Calculated properties

Crystal  Space group  Case  Theory  Result
KCdF3 (potassium cadmium fluoride)  Pnma, no. 62  -  r2SCAN+rVV10  theoretical density 4.66 g cm⁻³; energy relative to competing phases 11 meV atom⁻¹; cohesive energy per atom 3.70 eV per atom
KO4PdV  P4/n, no. 85  -  r2SCAN+rVV10  magnetization M 0.00 μ_B/atom
Hf5Sn3  P63/mcm, no. 193  -  r2SCAN meta-GGA  shear modulus of elasticity 53.4 GPa; modulus of elasticity in tension 140 GPa
N6TaY5  C2/m, no. 12  -  DFT (PBEsol)  atomic volume 13.3 A^3/atom
Ge17Y6  P-62m, no. 189  -  r2SCAN meta-GGA  theoretical density 5.69 g cm⁻³; energy relative to competing phases 102 meV atom⁻¹; cohesive energy per atom 4.38 eV per atom; D(E_F) 0.28 per eV per atom
VW  Pm-3m, no. 221  -  r2SCAN meta-GGA  compression modulus 259 GPa
H6Mg2Rh  Fm-3m, no. 225  -  r2SCAN meta-GGA  theoretical density 3.67 g cm⁻³; energy relative to competing phases 72 meV atom⁻¹; cohesive energy per atom 2.81 eV per atom; D(E_F) 0.22 per eV per atom
Ca2Y2HfSi3O13  P21/m  -  r2SCAN meta-GGA  theoretical density 4.85 g cm⁻³; energy relative to competing phases 12 meV atom⁻¹; cohesive energy per atom 6.81 eV per atom
In2Pd  Fm-3m, no. 225  -  r2SCAN meta-GGA  shear modulus of elasticity 28 GPa; modulus of elasticity in tension 75 GPa
Ge3LaSc  P63/mmc, no. 194  -  DFT (PBEsol)  E_form -0.77 eV per atom
Ge2IrNi(10-1)  P21/m, no. 11  non-spin-polarized  r2SCAN+rVV10  workfunction 4.85 eV
As2NiO6  P-31m, no. 162  -  HSE06 hybrid DFT  theoretical smallest direct band-gap energy E_g,dir 5.23 eV; theoretical density 5.78 g cm⁻³; energy relative to competing phases -44 meV atom⁻¹